DFT results

| Crystal | Case | Functional | Longest C-H bond length in the adsorbate [Å] | C-C bond length of the adsorbed species [Å] | C–O bond length in the adsorbate [Å] | O–H bond length in the adsorbate [Å] |
|---|---|---|---|---|---|---|
| adsorbed CH3CH2OH on Ir(111) with preadsorbed CH2CHCH2 at 2.9 per nm² | slab cell with a surface area of 1.03 nm² | rev-vdW-DF2 | 1.11 | 1.52 | 1.43 | 0.99 |